Calculated properties

LaBaO2Cl (space group P4mm); r2SCAN+rVV10; enthalpy of formation -3.29 eV per atom
PdBi2Ag2O6 (space group C2/m); r2SCAN; Ag 4d PDOS per atom integrated over occupied states 9.7; barycentre of the filled part of the Ag 4d band referenced to the valence band edge Ev -2.92 eV; Bi 6s PDOS per atom integrated over occupied states 1.8; barycentre of the filled part of the Bi 6s band referenced to the valence band edge Ev -9.15 eV; Bi 6p PDOS per atom integrated over occupied states 1.3; barycentre of the filled part of the Bi 6p band referenced to the valence band edge Ev -4.28 eV
ErSeO3Cl (space group Pnma); r2SCAN; mean atoms-in-molecules (AIM) charge on Er 2.26 e; mean atoms-in-molecules (AIM) charge on Se 2.14 e; mean atoms-in-molecules (AIM) charge on Cl -0.76 e; mean atoms-in-molecules (AIM) charge on O -1.21 e
Ba5Ca (space group C2/m); r2SCAN; DOS at EF 0.69 per eV per atom
Au2Pd3Ca8 (space group Cmmm); r2SCAN; enthalpy of formation -0.60 eV per atom
Al2AuCu3 (space group C2/m); r2SCAN; volume-normalised absorption cross-section of a small spherical particle in water over 400–700 nm 16 μm²/μm³; volume-normalised absorption cross-section of a small spherical particle in water over 700–1350 nm 3.8 μm²/μm³
Ag2PdSr3 (space group Pnma); r2SCAN; ρ × λ (worst axis) 43.5 ×10⁻¹⁶ Ω m²
HfScPSe (space group R3m); r2SCAN; Sc 3d PDOS per atom integrated over occupied states 2.0; normalized first moment of the occupied Sc 3d projected density of states about EF -2.86 eV; Hf 5d PDOS per atom integrated over occupied states 3.1; P 3p PDOS per atom integrated over occupied states 3.8; normalized first moment of the occupied P 3p projected density of states about EF -4.30 eV; Se 4p PDOS per atom integrated over occupied states 4.6